Calculated properties

Task: estimate the DFT-r2SCAN result for the (102) surface of Y3Zn2Al2Ge4As (P2/m).
Answer: γ_surf 0.9 J/m²

Q: What does r2SCAN+U+rVV10 give for the strontium nickelate(11-26) surface (R32) (no spin) (remark: may be polar)?
A: The γ_surf is 1.5 J/m².

Q: What does DFT-r2SCAN give for the (0001) surface of PrZn3P3 (P63/mmc) (remark: may be polar)?
A: The γ_surf is 0.7 J/m².

Q: What does DFT-r2SCAN give for the (01-18) surface of V2Mo6MnFe (R3m)?
A: The γ_surf is 3.0 J/m².

Task: estimate the r2SCAN+rVV10 result for the trifluorochlorosilane(10-10) surface (R3m).
Answer: γ_surf 0.1 J/m²

Task: estimate the DFT-r2SCAN result for the ZrNb3O6(11-23) surface (P6322).
Answer: γ_surf 1.6 J/m²

Task: estimate the r2SCAN+rVV10 result for the Mg2InSbTe2(01-12) surface (R3m).
Answer: γ_surf 0.5 J/m²

Task: estimate the DFT-r2SCAN result for the Pd4Ag3Hg(100) surface (Pmmm).
Answer: γ_surf 1.2 J/m²

Q: What does r2SCAN+rVV10 give for the mercury indium selenide(110) surface (Fd-3m)?
A: The γ_surf is 0.5 J/m².

Q: What does DFT-PBEsol give for the (110) surface of Bi4In8Ga4O21 (Cm)?
A: The γ_surf is 1.0 J/m².

Q: What does DFT-r2SCAN give for the CoNiSi(10-1) surface (C2/m) (remark: perhaps lowered by a distortion)?
A: The γ_surf is 2.1 J/m².

Q: What does DFT-r2SCAN give for the TiMoC2(31-1) surface (C2/m)?
A: The γ_surf is 1.4 J/m².